First-principles data

Within PBE+D3(BJ), Bi2Sb4Te9 (P-3m1) (-3% biaxial strain in the (0001) plane) is found to have a strain energy of 12.50 meV/atom and a mean in-plane stress (negative in compression) of -2.037 GPa.
Within GFN1-xTB (tight binding), HfTi3O8 (C2/m, no. 12) (biaxially strained by +3% in the (100) plane) is found to have a strain energy of 12.99 meV/atom and a mean in-plane stress (negative in compression) of 7.075 GPa.
FeNiB (Ima2, no. 46) (biaxially strained by +2.4% in the (001) plane) was studied in PET-OMat-S (machine-learned potential), where its strain energy equals 10.24 meV/atom and its mean in-plane stress (negative in compression) equals 7.653 GPa.
Within EAM (force field), MoPb2 (P6422, no. 181) (uniaxially strained by -2.25% along [1-100]) is found to have a strain energy of 3.661 meV/atom and an axial stress under uniaxial loading (tensile positive) of -2.104 GPa.
WC-type TaN (biaxially strained by -1.2% in the (0001) plane) was studied in MACE-MPA-0 (machine-learned potential), where its strain energy equals 7.961 meV/atom and its mean in-plane stress (negative in compression) equals -9.835 GPa.
Within PET-OMat-S+D3(BJ) (machine-learned potential), W2Se3S (Cm, no. 8) (biaxially strained by -3% in the (100) plane) is found to have a strain energy of 26.56 meV/atom and a mean in-plane stress (negative in compression) of -7.704 GPa.
Pb3ZrTi2O9 (Pmm2, no. 25) (biaxially strained by +2% in the (001) plane) was studied in SevenNet-0+D3(BJ) (machine-learned potential), where its strain energy equals 5.509 meV/atom and its mean in-plane stress (negative in compression) equals 3.347 GPa.
Within LDA, GaB2N2As (Cm) (-1.2% biaxial strain in the (001) plane) is found to have a strain energy of 3.527 meV/atom and a mean in-plane stress (negative in compression) of -4.436 GPa.
zinc-blende GaN (F-43m) (+1.5% uniaxial strain along [111], other dimensions held) was studied in MACE-MPA-0 (machine-learned potential), where its strain energy equals 2.893 meV/atom and its axial stress under uniaxial loading (tensile positive) equals 5.267 GPa.
Within PET-MAD-S 1.6 (machine-learned potential), Ru3Rh (P-6m2, no. 187) (biaxially strained by -1% in the (0001) plane) is found to have a strain energy of 4.817 meV/atom and a mean in-plane stress (negative in compression) of -5.831 GPa.
Within Stillinger-Weber (force field), Cd6SSe2Te3 (Cm, no. 8) (biaxially strained by -2.25% in the (001) plane) is found to have a strain energy of 8.215 meV/atom and a mean in-plane stress (negative in compression) of -1.956 GPa.
Ba2ZrPbO6 (I4/m, no. 87) (biaxially strained by +1.6% in the (001) plane) was studied in PBEsol, where its strain energy equals 5.411 meV/atom and its mean in-plane stress (negative in compression) equals 3.817 GPa.
AgI (F-43m, no. 216) (biaxially strained by -3% in the (001) plane) was studied in GFN1-xTB (tight binding), where its strain energy equals 6.222 meV/atom and its mean in-plane stress (negative in compression) equals -0.921 GPa.
Within PET-OMAD-S (machine-learned potential), tetragonal BaTiO3 (P4mm) (+1% uniaxial strain along [001]) is found to have a strain energy of 0.343 meV/atom and an axial stress under uniaxial loading (tensile positive) of 0.828 GPa.
Sc4InN5 (Immm, no. 71) (biaxially strained by +1.6% in the (010) plane) was studied in PET-OMat-S (machine-learned potential), where its strain energy equals 6.561 meV/atom and its mean in-plane stress (negative in compression) equals 5.347 GPa.
Within rVV10, Ge4SSe2Te (Pm) (+0.75% biaxial strain in the (001) plane) is found to have a strain energy of 0.698 meV/atom and a mean in-plane stress (negative in compression) of 0.570 GPa.